First-principles data

compound & symmetry & system & theory & remark & result \\
\hline
clean TiN(100) surface & - & bis(ethylcyclopentadienyl)ruthenium adsorbed on a full inhibitor layer of butanethiol (bound by BuSH → C4H9S* + ½ H2; 5.6 per nm²), less one molecule per cell,, 1.78 nm² cell & transition-state theory on optB88-vdW//r²SCAN+rVV10 & not checked against measurements; the reference layer relaxed to a lower form; with estimated vibrations & decadic logarithm of the molecular desorption rate constant in s⁻¹ at 150 °C 9.6; decadic logarithm of the molecular desorption rate constant in s⁻¹ at 250 °C 11.3; decadic logarithm of the molecular desorption rate constant in s⁻¹ at 350 °C 12.4 \\
amorphous Al$_{3}$O$_{3}$N with one added Mg atom & - & Fermi level at mid-gap & HSE06 on r²SCAN geometries & not checked against measurements; a learned potential made the glass & energetically favoured charge state 2 e \\
Ga$_{2}$O$_{3}$ (amorphous) & - & O atom (neighbours Ga at 1.85 Å (which has 5 O), Ga at 1.94 Å (5 O), Ga at 2.00 Å (5 O)), defect-free, quenched sample 3, 1 eV broadening, energy scale calibrated to ZnO's measured peak & r²SCAN with half a core hole & not checked against measurements; a learned potential made the glass & cross section at the 1st of 2 maxima in the O K-edge NEXAFS spectrum 1.25 Mb; absolute height of the 2nd of 2 peaks in the oxygen K-edge absorption spectrum 1.16 Mb \\
the reaction CH3CHNHCH3* → CH3CNHCH3* + H* on Rh(111) & - & - & RPBE//rev-vdW-DF2 & not checked against measurements & energy change of the surface reaction, each species adsorbed on its own -0.04 eV \\
Si$_{2}$ON$_{2}$ (disilicon dinitride oxide) & Cmc2$_{1}$ & aluminum in an interstitial position & r²SCAN with HSE06 band edges & a lower state may be missing; an unsure finite-size correction; the host's gap may be too narrow; the carriers probably lie mostly on the host's atoms & (-2/-3) level relative to the valence band maximum 5.84 eV; (-2/-3) level's depth below the conduction band minimum 0.77 eV \\
atomic Cl adsorbed on bare diamond(100), with symmetric dimers (2×1) & - & coverage 0.99 per nm² & ωB97M-V//r²SCAN+rVV10 & the same calculation in r2SCAN+rVV10 missed its lab check & adsorption energy (negative if bound) -2.98 eV; energy of adsorption from half an isolated Cl$_{2}$ molecule -1.73 eV \\
diffusion of the O self-interstitial along the (110) twin boundary in monoclinic ZrO2 & - & charge -2 & DD-PBE0 & not checked against measurements; no finite-size charge correction; the two grains differ in potential & ΔE$_{m}$ ([001]) 0.43 eV; migration energy in the plane, orthogonal to [001] 0.95 eV; minimum migration barrier over directions, relative to the bulk value 0.22 eV \\
Si(100)-(2×1), with one H on each dimer atom & - & reaction Si-H* + MoO2Cl2 → Si-MoO2Cl* + HCl (with one of its O inserted into a bond of the surface), 1.18 nm² cell & optB88-vdW//r²SCAN+rVV10 & not checked against measurements; other bonds change too & reaction energy before product desorption, relative to the separated reactants 0.31 eV \\
pseudomorphic Ta on Pd(111) & - & 2 monolayers & r²SCAN+rVV10 & the program warned about an electronic state; the slab's magnetism may be an artefact & E$_{vac}$ − E$_{F}$ 5.36 eV; d$_{min}$ between first-ML atoms and substrate Pd 2.74 Å; QTAIM (Bader) charge per atom of the first layer 0.44 e; layer-resolved Hirshfeld spin moment per atom of the top layer, absolute value 0.00 Bohr magnetons; d-band center of the top layer relative to the Fermi level 1.04 eV \\
acetic acid adsorbed on a free monolayer of MoS2, with one top S in 16 missing & - & coverage 0.72 per nm², intact & r²SCAN+rVV10 & - & d$_{min}$(H···S) for O-H···S hydrogen bonds donated by the adsorbate 2.61 Å; largest change in C-O bond length on adsorption -0.009 Å; largest change in O-H bond length on adsorption 0.004 Å; largest change in C-H bond length on adsorption 0.001 Å \\
hcp cobalt & P6$_{3}$/mmc & fluorine in an interstitial position, in the lowest form on its migration path & GGA-PBEsol & - & on-site magnetic moment of the solute 0.1 Bohr magnetons; change in total magnetic moment due to the defect 0.3 Bohr magnetons \\
cubic aluminum antimonide & - & carbon-for-antimony substitution, charge -1, no free-carrier scattering & HSE06 (partly with r²SCAN force constants) + T-matrix and Boltzmann transport & the same calculation in r2SCAN missed its lab check on dopants that give free carriers; the defect's scattering is probably a little low & lattice thermal conductivity at 300 K for a defect concentration of 1 × 10¹⁷ cm⁻³ 68.2 W m⁻¹ K⁻¹; phonon heat conductivity for 1 × 10¹⁸ defects per cubic centimetre at 300 K 65.4 W m⁻¹ K⁻¹; phonon contribution to the thermal conductivity at 300 K with 1 × 10¹⁹ defects per cm³ 51.0 W m⁻¹ K⁻¹; κ$_{latt}$(300 K) at a defect concentration of 1×10²⁰ cm⁻³ 26.4 W m⁻¹ K⁻¹; phonon heat conductivity for 1 × 10²¹ defects per cubic centimeter at 300 K 9.86 W m⁻¹ K⁻¹ \\
gas-phase reaction SiI3N(C(CH3)(NCH3))(CH3) → SiI2N(C(CH3)(NCH3))(CH3) + I & - & - & optB88-vdW//PBE0-D3(BJ) & - & reaction enthalpy at 298 K 248.3 kJ mol⁻¹ \\
adsorbed Al(CH$_{3}$)$_{3}$ on W(110) & - & - & optB88-vdW//rev-vdW-DF2 & the same calculation in rev-vdW-DF2 missed its lab check on binding energies; some starts fell apart, so it may be short-lived & harmonic free energy of adsorption at 10 Pa and 200 °C -0.31 eV; harmonic free energy of adsorption at 10 Pa and 300 °C -0.01 eV; harmonic free energy of adsorption at 10 Pa and 400 °C 0.29 eV \\
In-Ga-Zn oxide (amorphous, 2:3:1 metal atomic ratio) & - & O atom (bonded to 1 In and 2 Ga; 2.84 Å from the defect) at an O vacancy holding two H (charge +2; as one H on metal and a hydroxyl; the missing O was bonded to 2 In, 1 Ga and 1 Zn; nearest metals Ga at 1.8 Å, In at 2.2 Å, Zn at 2.5 Å, In at 2.5 Å and In at 3.6 Å) & LAK on r²SCAN geometries & such values missed their lab check; a learned potential made the glass & NQCC C_Q for ¹⁷O 5.27 MHz \\
Si$_{36}$N$_{22}$C$_{28}$H$_{54}$ model of a-SiCN:H at 39 at% H & - & reaction Si-H + HBr → Si-Br + H2 of one molecule with one Si-H bond, at one 1.49 Å bond picked for a low product, with the attacked Si bonded to 1 H and 3 N, and the leaving H to 1 Si & rev-vdW-DF2 on r²SCAN+rVV10 geometries & not checked against measurements; the glass is a bond-switching model & ΔE(free molecule + empty glass → pre-reaction complex) 0.33 eV \\
GaAl$_{7}$N$_{8}$ & Cm & chromium in an interstitial position, an ordered alloy & HSE & a lower state may be missing; this method missed its lab check on levels & full width at half maximum of the emission band at 300 K for hole capture at charge +1 0.59 eV \\
clean RuAl(110) surface & - & surface Ru atom (bonded to 6 Al and 4 Ru, and to 2 Cl of the adsorbate; 0.2 Å above the adsorbate-free surface's top heavy atom) beside reacted NbCl5 (split into Cl3Nb (on Al and Ru) and 2 × Cl (on Al and Ru)), coverage 1.00 per nm² & RPBE ΔSCF on r²SCAN+rVV10 geometries & its lab check passed, but had no case like this; its calibration, in a metal, may not carry over; other products may be lower & Ru 3d5/2 XPS peak position on a Fermi-referenced binding-energy scale calibrated with one measured line 278.86 eV \\
scandium-doped wurtzite GaN (25% of cation sites) & - & (0001) film at -3% biaxial strain, one quasi-random Ga36Sc12N48 cell & r²SCAN+rVV10 & - & mass per unit volume 5.559 g/cc; effective polar phonon frequency perpendicular to the c axis 573 1/cm; effective polar optical phonon frequency parallel to the c axis 533 1/cm \\
Zr(NMe2)4 adsorbed on bare C54-TiSi2(001) & - & coverage 0.64 per nm², intact & rev-vdW-DF2 & the thin slab distorts; the surface is metastable, as it has a lower form; a bond of the surface opens & shortest interfacial Zr-Si bond, adsorbate Zr to substrate Si 2.70 Å \\
Sc-substituted polar orthorhombic Hf$_{0.5}$Zr$_{0.5}$O$_{2}$ with Sc on 6.25% of cation sites and 1.56% of the O sites vacant to compensate it & - & (111) film at 0% biaxial strain, one quasi-random Hf15Zr15Sc2O63 cell, single domain, axis 1 the long one and 3 along the polarization as counted from fluorite & r²SCAN & not checked against measurements & elastic constant C$_{44}$ 84 GPa; elastic constant C$_{55}$ 81 GPa; elastic constant C$_{66}$ 118 GPa \\
the reaction MoO(NH)* → Mo(OH)N* on Mo/N-terminated β-Mo2N(001) & - & - & optB88-vdW//rev-vdW-DF2 & the same calculation in rev-vdW-DF2 missed its lab check & activation barrier relative to the adsorbed reactant 2.83 eV \\
InGaZnO4 (R3m) with Al on 25% of the Zn sites (3.1×10²¹ cm⁻³) & - & crystal with Ga and Zn in separate layers, periodic array of neutral dopants, at the undoped r2SCAN lattice, no spin-orbit coupling & TASK on r²SCAN geometries & not checked against measurements & ΔE$_{C}$ on doping (host-core aligned) -0.171 eV; fraction of spectral weight preserved at the conduction band edge 99 %; Al character of the CBM 1.3 % \\
amorphous Al$_{2}$O$_{3}$ with a surface OH density of 7.2 nm⁻² & - & C atom (in a molecule with no bond to the surface; bonded to 2 O and C) of intact adsorbed CF3COOH, coverage 0.90 per nm² & r²SCAN+rVV10 & one small patch, and a learned potential made the glass; the surface is metastable, as it has a lower form; at best metastable, as a reacted form is lower & shortest C–O bond 1.22 Å; largest bond length d(C–O) 1.27 Å; bond distance R(C–C) 1.55 Å; vertical distance above the highest heavy atom of the adsorbate-free surface 0.1 Å \\
α-cristobalite SiO2(101) with 4.9 F per nm² & - & reaction Si* + F* + HNMe2(g) → Si(NMe2)* + HF(g) at a top Si atom (originally bonded to 3 O and 1 F), 1.63 nm² cell & rev-vdW-DF2//r²SCAN+rVV10 & not checked against measurements & reaction energy of the ligand's uptake 0.61 eV \\
gas-phase dissociative ionization e⁻ + HfCl3(NMe2) → HfCl2(NMe2)⁺ + Cl + 2 e⁻ & - & - & PBE0-D3(BJ)//ωB97X-D3(BJ) & not checked against measurements & thermodynamic threshold (T = 0 K) 12.03 eV \\
aqueous Si–N bond cleavage by HF$_{2}$⁻ at a SiH-NH corner site of the Si$_{4}$(NH)$_{6}$ cage model of silicon nitride (other corners H-terminated) & - & 3 further explicit waters, etchant at 1 mol/L, associative path & ωB97M-V/SMD//B3LYP-D4 & this method missed its lab check; in ωB97M-V/SMD it lies below a neighboring minimum, so is no barrier from that side & ΔG of TS2 vs. separated reactants (Si–N cleavage, 25 °C) -37.4 kJ mol⁻¹ \\
rutile-type TiO$_{2}$ with 1 substitutional Mg on the Ti sublattice and 1 vacancy on the O sublattice per 8-formula-unit cell & - & lowest arrangement found, (110) film clamped to the lattice of RuO2, space group P1, the ideal rutile cell's axes a ≤ b, single domain at 0 K and fixed strain & GGA-PBEsol & the same calculation in r2SCAN+rVV10 missed its lab check; for one orientation of the dopants; the cell is polar, so this may be a frozen ferroelectric's response; undoped rutile TiO2 comes out much too soft & through-thickness large-signal dielectric constant κ for a ±1 MV/cm field swing 108; polarisation response to a 1 MV/cm field normal to the film, in the less polarisable sense 7.44 μC cm⁻²; energy-storage density W at 1 MV/cm normal to the film in the stiffer sense 3.50 J/cm³ \\
BaAu$_{2}$Sn$_{2}$ & P4/nmm & r2SCAN structure & LAK & - & a-axis ρ₀λ figure of merit in the constant-mean-free-path approximation 12.8 ×10⁻¹⁶ Ω m²; ρ₀λ product along c (constant mean free path approximation) 31.4 ×10⁻¹⁶ Ω m²; ρ$_{0λ}$ from the directionally averaged conductivity in the constant-mean-free-path approximation 15.9 ×10⁻¹⁶ Ω m² \\
Ni(cyclo[C(CHCH3)CHCHCHCH])(EtCp) adsorbed on Ni/Si-terminated NiSi(111) & - & - & r²SCAN+rVV10//rev-vdW-DF2 & the same calculation in rev-vdW-DF2 missed its lab check; some starts fell apart, so it may be short-lived & formation energy with Ni(s), CH$_{4}$(g) and H$_{2}$(g) as reference states 13.41 eV \\
oxygen vacancy near the a-Al$_{2}$O$_{3}$/a-SiO$_{2}$ interface & - & 2.6 Å into the amorphous Al2O3 from interface 1, at a site bonded to 3 Al, Fermi level at the VBM of amorphous Al2O3, against O2 molecules & r²SCAN & one site in one model; not converged with the cell's size; not checked against measurements & defect formation energy E$_{f}$ for q = -2 15.29 eV \\
non-crystalline In-Ga oxide of metal composition In:Ga = 1:1 & - & O atom (bonded to 2 In and 2 Ga at 1.94 to 2.23 Å), defect-free, quenched sample 3 & r²SCAN with semicore states & such values missed their lab check; a learned potential made the glass & NQCC C_Q for ¹⁷O 2.35 MHz \\